{"compound": "As₄SeS", "space_group": "P1̄", "method": "PBE0+SOC", "calculated electronic band gap [eV]": 1.17}
{"compound": "V2Fe", "space_group": "P-3m1", "system": "at 7.5 GPa", "method": "GGA-PBEsol", "calculated electronic band gap [eV]": 0.00}
{"compound": "Mn₂OSe", "space_group": "I4̄2d", "method": "HSE", "remark": "not the ground state", "calculated electronic band gap [eV]": 1.00}
{"compound": "Mg2SeTe", "space_group": "P3m1", "method": "PBE0", "calculated electronic band gap [eV]": 3.28}
{"compound": "Zn₃CdBi₂P₂N₈", "space_group": "P1", "method": "HISS", "calculated electronic band gap [eV]": 2.59}
{"compound": "CaCu₂SiAs", "space_group": "I4mm", "system": "on the lattice of CaPd2SiAs", "method": "GGA-PBEsol", "calculated electronic band gap [eV]": 0.00}
{"compound": "Zr3Te", "space_group": "Pm-3m", "system": "on the lattice of Ti3Te", "method": "r²SCAN+SOC", "calculated electronic band gap [eV]": 0.00}
{"compound": "PbSnSSe", "space_group": "P21/m", "method": "DFT-LDA", "calculated electronic band gap [eV]": 0.35}
{"compound": "MoSTe", "space_group": "R3m", "system": "-1% biaxial strain in the (0001) plane", "method": "vdW-DF-C09", "calculated electronic band gap [eV]": 0.49}
{"compound": "Ru₃Zn", "space_group": "P6̄m2", "system": "+2% biaxial strain in the (10-10) plane, other dimensions held", "method": "HISS", "calculated electronic band gap [eV]": 0.00}
{"compound": "CoPdPt2Ni4Ge2Si2", "space_group": "I4mm", "method": "HSE", "calculated electronic band gap [eV]": 0.00}
{"compound": "Ca2AgSn", "space_group": "Fm-3m", "method": "HSE12s", "calculated electronic band gap [eV]": 0.00}